Simulation summary

Q: What does HSE06 give for Zr2PdAuGa2 (P-3m1) (2 + 2 superlattice)?
A: The bulk modulus is 133 GPa.

Task: estimate the PET-OMat-S (machine-learned potential) result for In₃Ni₄Sn₃ (P2/m, no. 10) (1 + 1 superlattice).
Answer: bulk modulus 91 GPa

Q: What does SevenNet-0 (machine-learned potential) give for AgCo₄Cu (P4/nmm, no. 129) (2 + 2 superlattice) (remark: doubtful: it relaxed to a cell whose proportions differ from the given one's by over 8%)?
A: The bulk modulus is 158 GPa.

Task: estimate the optB88-vdW result for Cu₂KNaSe₂ (P-3m1, no. 164).
Answer: bulk modulus 41 GPa

Q: What does PET-OMat-S (machine-learned potential) give for Al₄Co₆FeNi (Pmmm, no. 47) (1 + 1 superlattice)?
A: The bulk modulus is 177 GPa.

Task: estimate the PET-MAD-S 1.6 (machine-learned potential) result for Hf₂Pt₃Rh₃Zr₄ (Pmmn, no. 59) (2 + 2 superlattice).
Answer: bulk modulus 164 GPa

Task: estimate the MACE-MPA-0 (machine-learned potential) result for Eu₂GeSiZn₂ (P-6m2, no. 187) (1 + 1 superlattice).
Answer: bulk modulus 50 GPa

Q: What does SevenNet-0 (machine-learned potential) give for Ca2Ni3CuGe2 (P3m1)?
A: The bulk modulus is 61 GPa.

Q: What does PBEsol give for Pb2SeS (R-3m) (1 + 1 superlattice)?
A: The bulk modulus is 57 GPa.

Task: estimate the PBEsol result for Cl₂ILa (P2₁/m, no. 11).
Answer: bulk modulus 31 GPa

Task: estimate the PET-OMAD-S (machine-learned potential) result for HfTiC (R3m) (1 + 1 superlattice).
Answer: bulk modulus 132 GPa

Task: estimate the PET-OMat-S (machine-learned potential) result for Sc2TeSe (R3m).
Answer: bulk modulus 72 GPa

Q: What does r2SCAN give for InBiTe2 (R-3m)?
A: The bulk modulus is 33 GPa.

Q: What does SevenNet-0+D3(BJ) (machine-learned potential) give for CuBSeS (I212121) (1 + 1 superlattice)?
A: The bulk modulus is 107 GPa.

Task: estimate the PET-OMat-S (machine-learned potential) result for AlHfNTiZr (Pmma, no. 51) (2 + 2 superlattice).
Answer: bulk modulus 134 GPa

Q: What does MACE-MPA-0 (machine-learned potential) give for MnNbVZr (P4/mmm, no. 123) (1 + 1 superlattice)?
A: The bulk modulus is 152 GPa.

Q: What does PET-OMat-S (machine-learned potential) give for IrRh2Al3 (P4/mmm)?
A: The bulk modulus is 201 GPa.

Task: estimate the SevenNet-l3i5 (machine-learned potential) result for AgAl₂LaPdPt (P2/c, no. 13) (2 + 2 superlattice).
Answer: bulk modulus 99 GPa

Q: What does PET-MAD-S 1.6 (machine-learned potential) give for Cu₄LaLi₂P₄Y (P-3m1, no. 164) (1 + 1 superlattice)?
A: The bulk modulus is 90 GPa.

Q: What does SevenNet-l3i5 (machine-learned potential) give for C₂NbV (P4/mmm, no. 123) (1 + 1 superlattice)?
A: The bulk modulus is 315 GPa.

Q: What does r2SCAN+rVV10 give for 3R-Se₂W?
A: The bulk modulus is 51 GPa.
In the lab, Se2W (P63/mmc) shows a bulk modulus of 72 GPa.

Q: What does PET-MAD-S 1.6 (machine-learned potential) give for HgIn₄S₂Se (P2/m, no. 10)?
A: The bulk modulus is 46 GPa.

Task: estimate the PET-OMat-S (machine-learned potential) result for GdNiSn (P63/mmc).
Answer: bulk modulus 77 GPa

Task: estimate the SevenNet-0 (machine-learned potential) result for Fe₃Ru (P6₃/mmc, no. 194).
Answer: bulk modulus 140 GPa

Q: What does SevenNet-l3i5 (machine-learned potential) give for B₂MoO₈W (P-4, no. 81) (1 + 1 superlattice)?
A: The bulk modulus is 17 GPa.

Q: What does SevenNet-0 (machine-learned potential) give for Pd₅Ru (Cmmm, no. 65)?
A: The bulk modulus is 184 GPa.

Q: What does PET-OMat-S (machine-learned potential) give for GeO₂V (R-3m, no. 166)?
A: The bulk modulus is 124 GPa.

Q: What does SevenNet-l3i5 (machine-learned potential) give for MoNi₃ (Pm-3m, no. 221)?
A: The bulk modulus is 255 GPa.

Task: estimate the r2SCAN result for FeCo2Ir2ZnGa2 (P4mm) (1 + 1 superlattice).
Answer: bulk modulus 209 GPa

Task: estimate the SevenNet-l3i5 (machine-learned potential) result for CMgZn (F-43m, no. 216) (1 + 1 superlattice).
Answer: bulk modulus 123 GPa

Task: estimate the MACE-MPA-0 (machine-learned potential) result for Co₂GeSnZn₂ (Cm, no. 8) (2 + 2 superlattice).
Answer: bulk modulus 100 GPa

Q: What does HSE06 give for ordered Hf₀.₅Ti₀.₅Cr₂ (Pmma, no. 51) (2 + 2 superlattice)?
A: The bulk modulus is 220 GPa.